## Ni2B (space group I4/mcm), +1% biaxial strain in the (001) plane
GGA-PBEsol results
mean density of states in a window of roughly ±0.2 eV centred on E$_{F}$: 0.637 states/eV per atom
energy relative to the unstrained structure: 2.659 meV per atom
average in-plane normal stress (+ tensile, − compressive): 4.810 GPa